At the r²SCAN+rVV10 shifted to the HSE06 gap level, Mg$_3$LaAs$_3$ (R$\bar{3}$, no. 148) shows a refractive index at long wavelengths of 2.96, an electronic permittivity of 8.77, a refractive index at 589 nm of 3.66, a birefringence at long wavelengths of 0.131, a birefringence at 589 nm of 0.511 and an onset of direct absorption at 1 per μm of 2.17 eV.
According to r²SCAN+rVV10 shifted to the HSE06 gap, CdHgAsBr (Pmma, no. 51) has a refractive index at long wavelengths of 2.52, an electronic permittivity of 6.37, a refractive index at 589 nm of 2.82, a birefringence at long wavelengths of 0.075, a birefringence at 589 nm of 0.172 and an onset of direct absorption at 1 per μm of 2.34 eV.
At the r²SCAN+rVV10 shifted to the HSE06 gap level, LiSbAt$_4$ (C2/m, no. 12) shows a refractive index at long wavelengths of 2.98, an electronic permittivity of 8.88, a refractive index at 589 nm of 3.91, a birefringence at long wavelengths of 0.072, a birefringence at 589 nm of 0.683 and an onset of direct absorption at 1 per μm of 1.65 eV.
According to r²SCAN+rVV10 shifted to the HSE06 gap, C$_6$H$_6$BrCuNO$_4$ (P2$_1$/c, no. 14) has a refractive index at long wavelengths of 1.76, an electronic permittivity of 3.09, a refractive index at 589 nm of 1.80, a birefringence at long wavelengths of 0.213, a birefringence at 589 nm of 0.244 and a Abbe number of 25.
According to r²SCAN shifted to the HSE06 gap, NpYCa$_2$O$_6$ (R3, no. 146) has a refractive index at long wavelengths of 1.92, an electronic permittivity of 3.70, a refractive index at 589 nm of 1.96, a birefringence at long wavelengths of 0.019, a birefringence at 589 nm of 0.019 and a Abbe number of 33.
According to r²SCAN+U shifted to the HSE06 gap, RaCuFeF7 (C2) has a refractive index at long wavelengths of 1.55, an electronic permittivity of 2.41, a refractive index at 589 nm of 1.57, a birefringence at long wavelengths of 0.024, a birefringence at 589 nm of 0.026 and a Abbe number of 64.
According to r²SCAN+rVV10 shifted to the HSE06 gap, C$_5$H$_{10}$BrN$_3$O (P$\bar{1}$, no. 2) has a refractive index at long wavelengths of 1.77, an electronic permittivity of 3.13, a refractive index at 589 nm of 1.83, a birefringence at long wavelengths of 0.363, a birefringence at 589 nm of 0.445 and a Abbe number of 16.
At the r²SCAN+rVV10 shifted to the HSE06 gap level, C22H32CuF2N4O6 (P-1) shows a refractive index at long wavelengths of 1.64, an electronic permittivity of 2.68, a refractive index at 589 nm of 1.66, a birefringence at long wavelengths of 0.179, a birefringence at 589 nm of 0.193 and a Abbe number of 47.
At the r²SCAN shifted to the HSE06 gap with spin–orbit coupling level, PbLiPO$_4$ (Pna2$_1$, no. 33) shows a refractive index at long wavelengths of 1.86, an electronic permittivity of 3.45, a refractive index at 589 nm of 1.90, a birefringence at long wavelengths of 0.012, a birefringence at 589 nm of 0.014 and a Abbe number of 32.
At the r²SCAN shifted to the HSE06 gap level, GaBeKAs$_2$ (C2/m, no. 12) shows a refractive index at long wavelengths of 2.84, an electronic permittivity of 8.09, a refractive index at 589 nm of 3.17, a birefringence at long wavelengths of 0.255, a birefringence at 589 nm of 0.412 and an onset of direct absorption at 1 per μm of 1.59 eV.
At the r²SCAN+U shifted to the HSE06 gap level, Cr1 Hg2 O6 Pa1 (R-3, No. 148) shows a refractive index at long wavelengths of 2.32, an electronic permittivity of 5.37, a refractive index at 589 nm of 2.41, a birefringence at long wavelengths of 0.121, a birefringence at 589 nm of 0.146 and an onset of direct absorption at 1 per μm of 3.12 eV.
At the r²SCAN+U shifted to the HSE06 gap level, NiLi$_2$Cs$_2$F$_6$ (C2/m, no. 12) shows a refractive index at long wavelengths of 1.53, an electronic permittivity of 2.35, a refractive index at 589 nm of 1.54, a birefringence at long wavelengths of 0.014, a birefringence at 589 nm of 0.015 and a Abbe number of 83.